Compound; Symmetry; Case; Method; Remark; Result
TiGeTe4; Cmc21; -; r²SCAN + SOC; The undoped crystal's own electrons and holes change the coefficient by 10 μV/K or more up to 10¹⁸ per cm³ at 300 K, up to 10¹⁹ at 600 K and up to 10²⁰ at 900 K, and the second set's often at heavier doping and lower temperature too. Those values hang on the gap, and on giving electrons and holes the same relaxation time. r2SCAN usually makes a gap too narrow. HSE06 gives these bands a gap of 0.61 eV; "S_undoped(300 K) 11 μV/K; S_undoped(600 K) 20 μV/K; S_undoped(900 K) 51 μV/K"
LiAuF₄; C2/c; p-type carriers; HSE06 + SOC; The holes are so heavy that they may hop rather than move in bands, which the calculation assumes; "Seebeck coefficient at 600 K and a carrier concentration of 1e+18 cm⁻³ 828 μV/K; Seebeck coefficient at 600 K and a carrier concentration of 1e+19 cm⁻³ 629 μV/K; Seebeck coefficient at 600 K and a carrier concentration of 1e+20 cm⁻³ 431 μV/K; Seebeck coefficient at 600 K and a carrier concentration of 1e+21 cm⁻³ 232 μV/K"
La₄N₂Te₃; C2/m; 600 K; r²SCAN+rVV10; -; "lattice thermal conductivity 1.0 W/(m·K); monoisotopic lattice thermal conductivity 1.0 W/(m·K); phonon thermal conductivity for a grain size of 100 nm 0.93 W/(m·K); lattice thermal diffusivity α_L 0.74 mm²/s; heat capacity at constant volume (C_v) 1.41 MJ/(m³ K); mode-heat-capacity-weighted average anharmonic linewidth as a percentage of frequency 3.7"
Cu₂SnS₃; Cc; -; DFT (r2SCAN); -; "percentage change in lattice constant a for a volume change of 1% 0.32; relative change in lattice constant b (%) for a volume expansion of 1% 0.33; Δc/c (%) per 1% ΔV/V 0.34"